| formula | symmetry | method | result |
|---|---|---|---|
| Li2PdF6 | P42/mnm | r2SCAN meta-GGA | Li-projected mean phonon frequency 338 cm⁻¹; Pd-projected mean phonon frequency 279 cm⁻¹; F-projected mean phonon frequency 325 cm⁻¹ |
| inverse spinel Zn2SnO4 | Imma | r2SCAN meta-GGA | Zn-projected mean phonon frequency 179 cm⁻¹; Sn-projected mean phonon frequency 212 cm⁻¹; O-projected mean phonon frequency 447 cm⁻¹ |
| monoclinic LiAsO3 | C2/c | r2SCAN meta-GGA | Li-projected mean phonon frequency 354 cm⁻¹; As-projected mean phonon frequency 320 cm⁻¹; O-projected mean phonon frequency 466 cm⁻¹ |
| tetragonal Hf5Si4 | P4_12_12 | r2SCAN meta-GGA | Hf-projected mean phonon frequency 128 cm⁻¹; Si-projected mean phonon frequency 320 cm⁻¹ |
| cubic ScRh3C | Pm-3m | r2SCAN meta-GGA | ⟨ωph⟩ 226 cm⁻¹; first-moment Debye temperature 434 K; width of the widest forbidden frequency range between phonon bands 40 cm⁻¹; E_ZPE 42.0 meV per atom; isochoric specific heat capacity (298 K) 0.301 J/g·K |
| monoclinic MgMn2WO6 | P2_1/c | r²SCAN+U | Mg-projected mean phonon frequency 325 cm⁻¹; Mn-projected mean phonon frequency 171 cm⁻¹; W-projected mean phonon frequency 183 cm⁻¹; O-projected mean phonon frequency 433 cm⁻¹ |
| InGaF4 | C2/c | r2SCAN meta-GGA | In-projected mean phonon frequency 62 cm⁻¹; Ga-projected mean phonon frequency 252 cm⁻¹; F-projected mean phonon frequency 286 cm⁻¹ |
| inverse perovskite Sc3AlC | - | r2SCAN meta-GGA | ⟨ωph⟩ 275 cm⁻¹; first-moment Debye temperature 528 K; width of the widest forbidden frequency range between phonon bands 75 cm⁻¹; E_ZPE 51.2 meV per atom; isochoric specific heat capacity (298 K) 0.609 J/g·K |
| Sc6WO12 | R-3 | r2SCAN meta-GGA | Sc-projected mean phonon frequency 275 cm⁻¹; W-projected mean phonon frequency 185 cm⁻¹; O-projected mean phonon frequency 444 cm⁻¹ |
| tetragonal Ti4CoBi2 | I4/mcm | r2SCAN meta-GGA | Ti-projected mean phonon frequency 192 cm⁻¹; Co-projected mean phonon frequency 166 cm⁻¹; Bi-projected mean phonon frequency 86 cm⁻¹ |
| cubic Ti8ON7 | Fm-3m | r2SCAN meta-GGA | Ti-projected mean phonon frequency 263 cm⁻¹; O-projected mean phonon frequency 390 cm⁻¹; N-projected mean phonon frequency 540 cm⁻¹ |
| trigonal BaSnV2O8 | P-3 | r2SCAN meta-GGA | Ba-projected mean phonon frequency 73 cm⁻¹; Sn-projected mean phonon frequency 207 cm⁻¹; V-projected mean phonon frequency 428 cm⁻¹; O-projected mean phonon frequency 430 cm⁻¹ |
| orthorhombic BiSc2IrO8 | Cmmm | r2SCAN meta-GGA | Bi-projected mean phonon frequency 148 cm⁻¹; Sc-projected mean phonon frequency 265 cm⁻¹; Ir-projected mean phonon frequency 208 cm⁻¹; O-projected mean phonon frequency 435 cm⁻¹ |
| orthorhombic Gd2Si2O7 | Pnma | r2SCAN meta-GGA | Gd-projected mean phonon frequency 131 cm⁻¹; Si-projected mean phonon frequency 592 cm⁻¹; O-projected mean phonon frequency 480 cm⁻¹ |
| monoclinic CsHSO4 | - | r2SCAN meta-GGA | Cs-projected mean phonon frequency 57 cm⁻¹; H-projected mean phonon frequency 1629 cm⁻¹; S-projected mean phonon frequency 666 cm⁻¹; O-projected mean phonon frequency 485 cm⁻¹ |
| rhombohedral ZnNi2IrO6 | R3 | r²SCAN+U | Zn-projected mean phonon frequency 169 cm⁻¹; Ni-projected mean phonon frequency 235 cm⁻¹; Ir-projected mean phonon frequency 200 cm⁻¹; O-projected mean phonon frequency 455 cm⁻¹ |